formula	system	functional	remark	initial-state energy relative to the isolated neutral dangling bond and gas-phase H2O [eV]
near-interface As dangling bond back-bonded to three Ga atoms in HfO2/GaAs(110)	1.2 Å into the GaAs from interface 2, the lower (110) face of GaAs against HfO2, total charge 0, reaction: As• + H2O → As-OH + H	r2SCAN+rVV10	one path at one site in one model; the released atom ends up bonded, not free; an end point may not be fully relaxed; the path dips below its start; not checked against measurements	-0.91
a Ge dangling bond (backed by two Ge and one Si) near the interface of SiO2 on relaxed Si0.25Ge0.75(001)	0.5 Å into the Si0.25Ge0.75 from interface 2, total charge 0, reaction: Ge• + H2O → Ge-OH + H	r2SCAN+rVV10	one path at one site in one model; the released atom ends up bonded, not free; an end point may not be fully relaxed; not checked against measurements	-0.45